HISS gives tungsten at an interstitial site in Ga1 N1 (total spin moment of 2 μB in the +2 charge state and 1 μB in the +1 charge state, with a metastable structure in the +1 charge state) (remark: such values missed their lab check) a reorganization energy in charge state +2, from the optimized geometry of charge state +1 of 0.65 eV, a S (q = +2, from the q = +1 geometry) of 19, an effective phonon frequency ħΩ for charge state +2 in the +2/+1 configuration coordinate diagram of 29 meV, a reorganization energy in charge state +1, from the optimized geometry of charge state +2 of 0.61 eV, a S (q = +1, from the q = +2 geometry) of 18 and an effective phonon frequency ħΩ for charge state +1 in the +2/+1 configuration coordinate diagram of 28 meV.

DD-r2SCAN gives a chromium atom occupying a zirconium lattice site in m-ZrO$_{2}$ (total spin moment of 2 μB in the 0 charge state and 3 μB in the -1 charge state) (remark: such values missed their lab check) a reorganization energy in charge state 0, from the optimized geometry of charge state -1 of 1.11 eV, a S (q = 0, from the q = -1 geometry) of 21, an effective phonon frequency ħΩ for charge state 0 in the 0/-1 configuration coordinate diagram of 46 meV, a reorganization energy in charge state -1, from the optimized geometry of charge state 0 of 1.34 eV, a S (q = -1, from the q = 0 geometry) of 27 and an effective phonon frequency ħΩ for charge state -1 in the 0/-1 configuration coordinate diagram of 44 meV.

HSE06 predicts that a silicon monovacancy in 3C-SiC (space group F$\bar{4}$3m) (total spin moment of 1 μB in the +1 charge state and 0 μB in the 0 charge state) (remark: the same atoms are lower as another defect; may be a broken-symmetry spin state; the spin is unsure; such values missed their lab check) has a reorganization energy in charge state +1, from the optimized geometry of charge state 0 of 0.19 eV, a S (q = +1, from the q = 0 geometry) of 2.7, an effective phonon frequency ħΩ for charge state +1 in the +1/0 configuration coordinate diagram of 53 meV, a reorganization energy in charge state 0, from the optimized geometry of charge state +1 of 0.25 eV, a S (q = 0, from the q = +1 geometry) of 3.4 and an effective phonon frequency ħΩ for charge state 0 in the +1/0 configuration coordinate diagram of 61 meV.

DD-r2SCAN predicts that an iron atom occupying a silicon lattice site in beta-Si$_{3}$N$_{4}$ (total spin moment of 5 μB in the -1 charge state and 4 μB in the -2 charge state) (remark: such values missed their lab check) has a reorganization energy in charge state -1, from the optimized geometry of charge state -2 of 0.65 eV, a S (q = -1, from the q = -2 geometry) of 6.9, an effective phonon frequency ħΩ for charge state -1 in the -1/-2 configuration coordinate diagram of 84 meV, a reorganization energy in charge state -2, from the optimized geometry of charge state -1 of 0.63 eV, a S (q = -2, from the q = -1 geometry) of 6.9 and an effective phonon frequency ħΩ for charge state -2 in the -1/-2 configuration coordinate diagram of 80 meV.

r²SCAN gives a tantalum atom occupying a hafnium lattice site in polar orthorhombic HfO$_{2}$ (space group Pca2$_{1}$) (total spin moment of 2 μB in the -1 charge state and 1 μB in the -2 charge state) (remark: one charge is never the lowest (negative U); from an extrapolated curve; such values missed their lab check) a reorganization energy in charge state -2, from the optimized geometry of charge state -1 of 1.85 eV and a S (q = -2, from the q = -1 geometry) of 75.

r²SCAN gives Ir on Al's site in α-Al2O3 (space group R-3c) (net spin 1 μB at charge +1 and 0 μB at charge 0) (remark: such values missed their lab check) a reorganization energy in charge state +1, from the optimized geometry of charge state 0 of 0.94 eV, a S (q = +1, from the q = 0 geometry) of 11, an effective phonon frequency ħΩ for charge state +1 in the +1/0 configuration coordinate diagram of 79 meV, a reorganization energy in charge state 0, from the optimized geometry of charge state +1 of 0.96 eV, a S (q = 0, from the q = +1 geometry) of 11 and an effective phonon frequency ħΩ for charge state 0 in the +1/0 configuration coordinate diagram of 79 meV.

DD-r2SCAN gives Ga on Si's site next to Pt on Si's site in diamond cubic Si (space group Fd-3m) (net spin 1 μB at charge 0 and 0 μB at charge -1) (remark: the spin is unsure; such values missed their lab check) a reorganization energy in charge state 0, from the optimized geometry of charge state -1 of 0.17 eV, a S (q = 0, from the q = -1 geometry) of 12, an effective phonon frequency ħΩ for charge state 0 in the 0/-1 configuration coordinate diagram of 14 meV, a reorganization energy in charge state -1, from the optimized geometry of charge state 0 of 0.17 eV, a S (q = -1, from the q = 0 geometry) of 12 and an effective phonon frequency ħΩ for charge state -1 in the 0/-1 configuration coordinate diagram of 14 meV.

HISS predicts that a platinum atom occupying a silicon lattice site in quartz (SiO$_{2}$) (space group P3$_{2}$21) (total spin moment of 1 μB in the +1 charge state and 2 μB in the 0 charge state) (remark: the spin is unsure; a lower electronic state was found; such values missed their lab check) has a reorganization energy in charge state +1, from the optimized geometry of charge state 0 of 1.18 eV, a S (q = +1, from the q = 0 geometry) of 43, an effective phonon frequency ħΩ for charge state +1 in the +1/0 configuration coordinate diagram of 21 meV, a reorganization energy in charge state 0, from the optimized geometry of charge state +1 of 1.48 eV, a S (q = 0, from the q = +1 geometry) of 44 and an effective phonon frequency ħΩ for charge state 0 in the +1/0 configuration coordinate diagram of 28 meV.

HSE06 predicts that a hafnium atom occupying an indium lattice site next to an oxygen monovacancy in Ga1 In1 O4 Zn1 (space group P2/m) (cation-ordered cell, In site with 6 O neighbours (mean In–O 2.19 Å), O site with 1 Ga + 3 In neighbours (mean 2.15 Å), total moment 1 μB at q = +2 and 0 μB at q = +1, metastable configuration at q = +1) (remark: one charge is never the lowest (negative U); the pair isn't bound at some charges; from an extrapolated curve; such values missed their lab check) has a reorganization energy in charge state +1, from the optimized geometry of charge state +2 of 0.81 eV and a S (q = +1, from the q = +2 geometry) of 33.